At the PBEsol+DMFT level, InGaV2O8 (P2) shows a largest persistent d-electron local moment in the paramagnet of 0.033 μ_B and a largest instantaneous d-electron local moment of 1.456 μ_B.